Computed values

Calculations on LaZr₂Pb (space group Cmcm) with MACE-MPA-0 (machine-learned potential) yield a bulk modulus of 62 GPa.